Simulation summary

r2SCAN+rVV10 predicts that the reaction O-Sn(tBu)(NMe2)2* + H2O → O-Sn(tBu)(NMe2)(OH)* + HNMe2 (co-reactant's ligand exchange; following O-H* + Sn(tBu)(NMe2)3 → O-Sn(tBu)(NMe2)2* + HNMe2; the grafted Sn is bonded to one O of the surface) on hydroxylated rutile-phase SnO₂(110) bearing 4.7 terminal and 4.7 bridging OH groups per nm² (1.29 nm² surface cell) (remark: sensitive to the slab's thickness) has a TS distance between the H and N atoms that become bonded of 1.28 Å, a TS distance between the Sn and O atoms that become bonded of 2.43 Å, a TS bond length of the O–H bond that is cleaved of 1.21 Å, a TS bond length of the Sn–N bond that is cleaved of 2.16 Å and a lower bound on the imaginary frequency of the transition state of 765 1/cm.
r2SCAN+rVV10 predicts that the reaction O-H* + Ta(NtBu)(NEt2)3 → O-Ta(NtBu)(NEt2)2* + HNEt2 (first ligand exchange) on hydroxylated monoclinic ZrO₂(001) surface with a bridging OH density of 7.5 nm⁻² (1.07 nm² surface cell) (remark: crowded by its periodic images) has a TS distance between the H and N atoms that become bonded of 1.72 Å, a TS distance between the Ta and O atoms that become bonded of 2.75 Å, a TS bond length of the O–H bond that is cleaved of 1.03 Å, a TS bond length of the Ta–N bond that is cleaved of 2.12 Å and a lower bound on the imaginary frequency of the transition state of 24 1/cm.